DFT results

Calculations on gallium hopping between interstitial positions in TaSi2 (P6222) with DFT (r2SCAN) yield a magnetic moment of Ga in the lowest-energy state of 0 μB, a relaxation volume Ω_rel of the lowest-energy state of 20.3 Å^3, a shortest Ga–Si interatomic distance in the most stable configuration of 2.24 Å and a shortest Ga–Ta interatomic distance in the most stable configuration of 2.52 Å.